Al4As2GeI2 (I-4m2) was studied in r2SCAN+rVV10, where its formation energy per atom equals -0.4 eV atom⁻¹.